According to DFT (PBEsol), NaSr2InI4Br2 (No. 1) has a relative permittivity ε_r (electronic contribution, averaged over directions) of 3.764 and a polarization-averaged long-wavelength refractive index of 1.940.
According to hybrid DFT (HSE06), VRh3 (No. 221) has a density of states N(E) averaged over approximately E_F ± 0.2 eV of 0.384 states/eV per atom and a Fermi velocity averaged over the Fermi surface of 6.510 10⁵ m/s.
According to DFT (PBEsol), ordered Al0.5In0.25Ga0.25 (No. 123) has a heat of formation of 0.10 eV per atom.
According to AM05, Pb3Sn2S5 (No. 71) has a V/N of 25.1 Å³/atom.
According to CAM-B3LYP, Mg5S3SeTe (No. 44) has a calculated min. direct gap of 5.604 eV.
According to optPBE-vdW, Ti3TaGe2 (No. 164) has a V/N of 16.1 Å³/atom.
According to DFT (PBEsol), Ga2AlPSb2 (P3m1) (+2% biaxial strain in the (10-10) plane) has a density of states N(E) averaged over approximately E_F ± 0.2 eV of 0.044 states/eV per atom, a strain energy per atom of 7.467 meV/atom and a direction-averaged in-plane stress σ_ip (positive for tension) of 2.275 GPa.
When unstrained GeS (orthorhombic, Pnma) is measured, the band gap is 1.8 eV. According to r²SCAN+rVV10, orthorhombic GeS (No. 62) (-1.6% axial strain in the [001] direction) has a calculated electronic band gap of 1.25 eV.